- Cs2SO3 (space group P-3m1): HSE06+BSE binding energy of the lowest zero-momentum exciton 1.396 eV, lowest bright exciton energy 4.189 eV, refractive index at 589 nm including excitonic effects 1.761
- SrCaWO5 (space group P1): HSE06+BSE binding energy of the lowest zero-momentum exciton 1.870 eV, lowest bright exciton energy 3.619 eV, refractive index at 589 nm including excitonic effects 2.019
- CsSr2BiO5 (space group Immm): G0W0+BSE binding energy of the lowest zero-momentum exciton 0.952 eV
- ScAlO3 perovskite (space group Pnma): HSE06+BSE binding energy of the lowest zero-momentum exciton 0.752 eV, lowest bright exciton energy 6.138 eV, refractive index at 589 nm including excitonic effects 2.083
- Zn2HfO4(010) (space group Pbam), d_slab = 4.8 Å: HSE06+BSE binding energy of the lowest zero-momentum exciton 1.471 eV, lowest bright exciton energy 3.357 eV
- SiO2 (space group P2_12_12_1): HSE06+BSE binding energy of the lowest zero-momentum exciton 1.320 eV, refractive index at 589 nm including excitonic effects 1.535; vs measured: SiO2 (quartz, P3121): refractive index = 1.553 (at 589.3 nm, 293 K); SiO2 (α-quartz, P3121): exciton binding energy = 0.6 eV (single crystal, approximate, absorption edge minus first exciton peak)
- Sr2MgS3 (space group P-3m1), (10-10) surface, 3.5 Å film: HSE06+BSE binding energy of the lowest zero-momentum exciton 1.373 eV, lowest bright exciton energy 0.803 eV